We ran r2SCAN+rVV10 on Pm-3m YAg(111) on Fm-3m Au(111) and found that its interfacial work of separation is 3.18 J m⁻², its shortest interatomic distance across the interface is 2.84 Å and its Φ(film) − Φ(substrate) is -2.67 eV. We ran r2SCAN+rVV10 on OsAs₂(010)/GaP(110) and found that its interfacial work of separation is 1.83 J m⁻², its shortest interatomic distance across the interface is 2.46 Å and its interface dipole (ID) is -0.195 eV. We ran r2SCAN+rVV10 on Mo(111)/Ca(111) and found that its interfacial work of separation is 2.27 J m⁻², its shortest interatomic distance across the interface is 2.85 Å and its Φ(film) − Φ(substrate) is 0.867 eV. When cubic CdS(110)/AgAlO₂(101̄0) is calculated with r2SCAN+rVV10, the interfacial work of separation is 0.633 J m⁻², the shortest interatomic distance across the interface is 2.27 Å and the interface dipole (ID) is 0.299 eV. We ran r2SCAN+rVV10 on hexagonal MoTe₂(0001)/LiOH(001) and found that its interfacial work of separation is 0.221 J m⁻², its shortest interatomic distance across the interface is 2.62 Å and its interface dipole (ID) is 0.275 eV. When Ga(100)/Ti₂O₃(0001) is calculated with r2SCAN+rVV10, the interfacial work of separation is 1.65 J m⁻², the shortest interatomic distance across the interface is 2.56 Å and the Φ(film) − Φ(substrate) is 0.949 eV. We ran r2SCAN+rVV10 on Mg(0001)/TmOI(001) (remark: this method failed a lab check: work of separation) and found that its interfacial work of separation is 0.195 J m⁻². When LaOS(110)/CuInSe₂(103) is calculated with r2SCAN+rVV10, the interfacial work of separation is 0.746 J m⁻², the shortest interatomic distance across the interface is 2.06 Å and the interface dipole (ID) is -1.96 eV. When BaHBr(101)/ZnSe(110) is calculated with r2SCAN+rVV10, the interfacial work of separation is 0.448 J m⁻², the shortest interatomic distance across the interface is 1.69 Å and the interface dipole (ID) is -0.971 eV. When SrNb₂O₆(010)/CuInS₂(110) is calculated with r2SCAN+rVV10, the interfacial work of separation is 0.542 J m⁻², the shortest interatomic distance across the interface is 2.19 Å and the interface dipole (ID) is -1.29 eV. When Fm-3m Fe3Si(110) on P6/mmm LaCu2(10-10) is calculated with r2SCAN+rVV10, the interfacial work of separation is 3.02 J m⁻², the shortest interatomic distance across the interface is 2.28 Å and the Φ(film) − Φ(substrate) is 0.742 eV. When Cu(111)/ZnAs(001), lattice match 3 is calculated with r2SCAN+rVV10 (remark: this method failed a lab check: work of separation), the interfacial work of separation is 1.79 J m⁻². When P-62m TaN(10-10) on Pm-3m YPt3(111) is calculated with r2SCAN+rVV10, the interfacial work of separation is 4.69 J m⁻², the shortest interatomic distance across the interface is 2.21 Å and the Φ(film) − Φ(substrate) is -0.588 eV. We ran r2SCAN+rVV10 on YPt₃(110)/Co₂FeGa(110) and found that its interfacial work of separation is 4.46 J m⁻², its shortest interatomic distance across the interface is 2.50 Å and its Φ(film) − Φ(substrate) is 0.317 eV. We ran r2SCAN+rVV10 on hexagonal C(0001)/CrN(100) (remark: this method failed a lab check: work of separation) and found that its interfacial work of separation is 0.526 J m⁻². We ran r2SCAN+rVV10 on InAs(110)/MoSe₂(0001), lattice match 2 and found that its interfacial work of separation is 0.252 J m⁻², its shortest interatomic distance across the interface is 3.28 Å and its interface dipole (ID) is -0.00808 eV. When P4/nmm BiOI(001) on Cmc21 Ca3Ti2O7(100) is calculated with r2SCAN+rVV10, the interfacial work of separation is 0.335 J m⁻², the shortest interatomic distance across the interface is 3.40 Å and the interface dipole (ID) is -0.139 eV. When Cu₆Sn₅(001)/SrSiO₃(111̄) is calculated with r2SCAN+rVV10 (remark: this method failed a lab check: work of separation), the interfacial work of separation is 0.771 J m⁻². When IrGe₄(0001)/Sm(0001) is calculated with r2SCAN+rVV10, the interfacial work of separation is 3.34 J m⁻², the shortest interatomic distance across the interface is 2.88 Å and the Φ(film) − Φ(substrate) is 1.34 eV. When P4/mmm TaRu(111) on Pnma BaCu2S2(100) is calculated with r2SCAN+rVV10 (remark: this method failed a lab check: work of separation), the interfacial work of separation is 3.37 J m⁻². We ran r2SCAN+rVV10 on PtCoO₂(011̄2)/NaInSe₂(101̄4) (remark: this method failed a lab check: work of separation) and found that its interfacial work of separation is 0.821 J m⁻². When La₄O₄Se₃(010)/cubic GeTe(100), lattice match 2 is calculated with r2SCAN+rVV10, the interfacial work of separation is 0.874 J m⁻², the shortest interatomic distance across the interface is 2.52 Å and the interface dipole (ID) is -1.49 eV. When RbIO₃(112̄0)/CuGaSe₂(110) is calculated with r2SCAN+rVV10, the interfacial work of separation is 0.490 J m⁻², the shortest interatomic distance across the interface is 1.96 Å and the interface dipole (ID) is -1.24 eV. We ran r2SCAN+rVV10 on Nb₃Si₂(111)/LaN(100) (remark: this method failed a lab check: work of separation) and found that its interfacial work of separation is 1.86 J m⁻². We ran r2SCAN+rVV10 on W(110) on Mo2C(111) (ζ-Fe2N structure) and found that its interfacial work of separation is 4.54 J m⁻², its work of adhesion W_ad (at most 2γ_metal) is 4.54 J m⁻², its wetting angle is 80.8 ° and its equilibrium interfacial distance d_0 is 1.76 Å. We ran r2SCAN+rVV10 on Na₂Se(110)/CeO₂(110) and found that its interfacial work of separation is 0.654 J m⁻², its shortest interatomic distance across the interface is 2.22 Å and its interface dipole (ID) is 1.00 eV. When P-3m1 La2O3(01-11) on P-3m1 Nd2O3(01-11) is calculated with r2SCAN+rVV10, the interfacial work of separation is 2.02 J m⁻², the shortest interatomic distance across the interface is 2.32 Å and the interface dipole (ID) is -0.366 eV. When PrMg₂(110)/cubic CdSe(110) is calculated with r2SCAN+rVV10 (remark: this method failed a lab check: work of separation), the interfacial work of separation is 1.70 J m⁻². When P42/mnm IrO2(100) on Pnnm InS(010) is calculated with r2SCAN+rVV10 (remark: this method failed a lab check: work of separation), the interfacial work of separation is 2.40 J m⁻². When I4/mmm Y2BiO2(101) on P-3m1 Tm2O2S(01-11) is calculated with r2SCAN+rVV10 (remark: this method failed a lab check: work of separation), the interfacial work of separation is 1.42 J m⁻². When Ag₂BaS₂(0001)/AgScSe₂(0001), lattice match 2 is calculated with r2SCAN+rVV10, the interfacial work of separation is 1.22 J m⁻², the shortest interatomic distance across the interface is 2.45 Å and the interface dipole (ID) is 0.725 eV. We ran r2SCAN+rVV10 on ScSi(001)/Mo₅Si₃(100) and found that its interfacial work of separation is 3.17 J m⁻², its shortest interatomic distance across the interface is 2.36 Å and its Φ(film) − Φ(substrate) is -0.707 eV.